formula, space group, system, theory, remark, result
Ca₅Mg₄Al, "P4/mmm, No. 123", "neutral vacancy on the Ca sublattice (V_Ca) (site 1 of 3), cell size N_atoms = 40", hybrid DFT (HSE06), -, density of states N(E) averaged over approximately E_F ± 0.4 eV 0.617 states/eV per atom
BaH₄O₂I₂, "C2/c, No. 15", "S substituting for I (S_I), 1 in every 8 substituted", DFT-PBEsol, doubtful: the result may have an error that comes from the set-up or the analysis, largest on-site spin moment 0.393 μB
Y₄PtAu₃, "Pmm2, No. 25", "neutral vacancy on the Pt sublattice (V_Pt), cell size N_atoms = 32", r2SCAN+D3(BJ)+SOC, -, density of states N(E) averaged over approximately E_F ± 0.4 eV 0.643 states/eV per atom
Ta₆TiC₇, "R3̄m, No. 166", "N substituting for C (N_C) (site 1 of 4), with 3.57% nitrogen", DFT (r2SCAN), -, unit-cell edge length a 3.144 Å; lattice parameter c 53.80 Å; avg. dopant–NN distance (6 neighbors) 2.273 Å; relative change in volume per atom -0.110 %
Pt6Ni5Zn, Immm, "(001) surface, 5.7 Å film", PBEsol+DMFT, -, long-time d-shell moment in the paramagnet (maximum over sites) 0.552 μB; largest instantaneous d-electron local moment 1.067 μB; effective mass enhancement 2.190
Ti7Nb3Ga3Sb3, P-62m, -, DFT (LDA), -, density of states N(E) averaged over approximately E_F ± 0.4 eV 0.884 states/eV per atom
CaScZn4, F-43m, "Lu substituting for Sc, 1 in 4", hybrid DFT (HSE06), -, substitutional energy -0.03 eV
Mo₇Ag, "C2/m, No. 12", "Zn substituting for Ag (Zn_Ag), 1 in every 4 substituted", DFT (r2SCAN), -, substitutional energy -1.37 eV
Ag₉Zn₂Al, "P4/mmm, No. 123", "neutral vacancy on the Ag sublattice (V_Ag) (site 3 of 4), 24-atom supercell, referenced to the pure elements", DFT (r2SCAN), -, formation energy 0.68 eV
(100) YCuBi₂ surface, "P4/nmm, No. 129", 4.5 Å thin film, r2SCAN+D3(BJ), -, surface formation energy 0.72 J/m²
PtSi₂, "Pnnm, No. 58", -, HSE12+SOC, -, computed band gap E_g 0.00 eV
Ta4ScV7, P2/m, far pair, hybrid DFT (HSE06), doubtful: it includes the strain energy of another functional's geometry, pair association energy (negative favors association) -0.046 eV
gallium(III) sulfide, -, "Co substituting for Ga (Co_Ga) (6-fold site) in a sheet, 1 in every 16 substituted", DFT (r2SCAN), doubtful, VBM depth below vacuum 6.85 eV
chalcopyrite copper aluminum diselenide, -, "Ru substituting for Al (Ru_Al), 1 in every 10 substituted", PBEsol+DMFT, -, long-time d-shell moment in the paramagnet (maximum over sites) 0.905 μB; largest instantaneous d-electron local moment 1.618 μB
HfGeN₂O, "Cc, No. 9", -, DFT-PBEsol, -, CBM effective mass 0.67 m₀
Ti₂CSb, "P6₃/mmc, No. 194", -, DFT (r2SCAN), -, ΔH_f -0.81 eV/atom